First-principles data

With r²SCAN, we obtain for Pt₂Mg₃Sc₃ (P6̄2m) a mean Bader atomic volume of scandium of 12.8 Å³, a mean Bader atomic volume of magnesium of 15.5 Å³ and a mean Bader atomic volume of platinum of 39.3 Å³.
With r2SCAN+rVV10, we obtain for ZnMnBaP (P4/nmm) a mean Bader atomic volume of barium of 28.3 Å³, a mean Bader atomic volume of manganese of 12.6 Å³, a mean Bader atomic volume of zinc of 27.8 Å³ and a mean Bader atomic volume of phosphorus of 26.6 Å³.